ZnB₂O₄ in I4̄, Si_B center by r2SCAN, against HSE06's band edges → dopant donor level below the conduction-band bottom 0.89 eV, defect's deepest level, from the nearer band edge 0.89 eV
RbTa$_2$AsS$_2$ in P6$_3$/mmc, spin polarization neglected by r2SCAN+rVV10 → formation energy -1.08 eV/atom
Y$_2$Sc$_2$Ru$_3$H$_2$ in I4/mmm, (001) face by r2SCAN → surface energy 0.62 J/m2
CaZn$_{26}$OS$_{26}$ in P1 by r2SCAN → volume 19.5 Å³/atom
Be$_4$Al$_5$B$_{11}$O$_{28}$ in P1 by r2SCAN → formation energy -2.84 eV/atom
fluorite-type PtSn$_2$ in Fm$\bar{3}$m, (111) face by r2SCAN+rVV10 → surface energy 0.76 J/m2
MgNbN$_2$ in R$\bar{3}$m by r2SCAN → formation energy -1.22 eV/atom
Si: silicon with 3 N added and 1 Si removed, in charge state +1, structure 7404fc by PBEsol → energy from the start -1.31 eV
F|Si3|CH3 at +1.5% strain with 17×10¹² holes per cm² by LDA (charged gate) → Stark shift of the gap 19 meV, gate voltage -3.56 V, capacitance-equivalent thickness 1.77 nm
K$_2$CdI$_2$F$_2$ in I4/mmm by vdW-DF-cx → net magnetic moment 0.00 μB/atom
Nb3B3C in Cmcm, (111) surface by r2SCAN → surface energy 2.37 J/m2
LaRhGe$_2$ in Cmcm by r2SCAN → volume 20.7 Å³/atom
ZrNiSi in F-43m by r2SCAN → volume 16.2 Å³/atom
Ge: germanium with 1 As added and 2 Ge removed, in charge state +1, structure f0e230 by PBEsol → energy from the start 0.00 eV
LaPb2 in I41/amd by r2SCAN → volume 31.1 Å³/atom
1T-GeS$_2$ in P$\bar{3}$m1 by r2SCAN+rVV10 → density 3.82 g/cm³, energy above competing phases 114 meV/atom, cohesive energy 3.69 eV/atom; vs experimental value: GeS2 (orthorhombic, Fdd2): density 2.94 g/cm³ (single crystal); GeS2 (phase not stated): cohesive energy 3.63 eV per atom (heats of formation)